Crystal & Space group & Case & Method & Remark & net magnetization [μB per atom] \\
\hline
tetragonal MoO$_2$ & I4$_1$/amd & - & r2SCAN+D3(BJ) & - & 0.67 \\
orthorhombic CoSe2 & Pnnm & - & DFT (r2SCAN) & - & 0.33 \\
orthorhombic VO$_2$ & Imma & AFM, alternating (100) planes & DFT-PBEsol & - & 0.00 \\
NbCo2Ni & P4/mmm & on the lattice of NbCo2Al & RPBE & doubtful: the run may have ended in a false, metastable or unconverged electronic or spin state & 0.00 \\
monoclinic HfTi$_2$VO$_8$ & P2 & (010) in-plane biaxial strain of -0.8% & WC & - & 0.08 \\
LaVS4 & P2/m & - & PBE+D3(BJ) & - & 0.32 \\
monoclinic Co$_3$VAsO$_8$ & C2/m & - & PBE+U & - & 0.00 \\
NbTi3O8 & C2/m & -2.4% uniaxial strain along [100] & DFT-PBE & - & 0.05 \\
orthorhombic VSnO$_4$ & Pnc2 & - & revPBE & - & 0.17 \\
rhombohedral Ti$_3$InO$_6$ & R3 & - & DFT-PBEsol & - & 0.27 \\
VS$_2$ & - & sheet, +3% in-plane uniaxial strain perpendicular to the shortest lattice vector, other dimensions fixed & DFT (LDA) & - & 0.23 \\
Fe4Ta2O9 & P1 & - & PBE+U & - & 0.00 \\
Ag5VO4 & Pmn21 & - & PBE+U & - & 0.00 \\
tetragonal LiReSbBi & I4/mmm & - & DFT-PBE & - & 0.04 \\
tetragonal FeAu$_2$Ni & P4/mmm & - & DFT (r2SCAN) & - & 0.86 \\
TmAu₂In & Fm3̄m & on the lattice of TmCu2In & DFT-PBEsol & - & 0.35 \\